r2SCAN+rVV10 run on monoclinic TiSn4S5Se5 in Cm, #8, two-dimensional crystal, 2-layer (remark: doubtful) finished: E_vac − E_VBM = 6.22 eV
HSE12s run on tetragonal TiSiC2 (100) in P-4m2, #115, t_film = 14.3 Å finished: calculated lowest direct bandgap = 1.287 eV
PET-MAD-S 1.6 (machine-learned potential) run on monoclinic Cd2Hg3STe4 in Cm, #8 finished: formation enthalpy = -0.36 eV atom⁻¹
MACE-MPA-0 (machine-learned potential) run on tetragonal ScHf2Al9 intermetallic in P4/mmm, #123, point defect Pb_{Al} (site 4 of 4), 1-in-36 replacement finished: substitutional energy = 1.57 eV
PET-OMat-S (machine-learned potential) run on VSe2H, neutral point defect v_{V} in a sheet, pure-element reservoirs, 48-atom supercell finished: formation enthalpy = 5.11 eV
HSE06 run on trigonal ZrPtS3Te in P3m1, #156, neutral point defect V_{Te}, pure-element reservoirs, 24-atom supercell (remark: doubtful: it includes the strain energy of another functional's geometry) finished: formation enthalpy = 1.89 eV
HSE06 run on trigonal magnesium cadmium zinc sulfide (MgCd2Zn3S6) in P31m, #157, (10-10) surface plane, t_film = 11.7 Å finished: E_vac − E_VBM = 6.85 eV
N12 run on rhombohedral manganese zinc titanium oxide (MnZnTi2O6) in R3, #146 finished: maximum atom-resolved spin moment = 4.284 μ_B
PBEsol run on tetragonal IrRh2Ni2Al5 intermetallic in P4/mmm, #123, (110) surface plane, t_film = 4.2 Å finished: workfunction = 4.87 eV
LDA run on YFeSi in P4/nmm finished: density of electronic states g(E) within roughly 0.4 eV on either side of the Fermi level = 0.881 states/eV per atom
rMS-RPBEl run on Ba2Ag2AsSb in P-6m2, Te substituting for As, 1 in 4 finished: calculated E_LUMO − E_HOMO = 0.000 eV
PBEsol run on triclinic SrUSe2O8 in P-1, #2, neutral point defect V_{O} (site 8 of 8), pure-element reservoirs, 24-atom supercell finished: formation enthalpy = 2.59 eV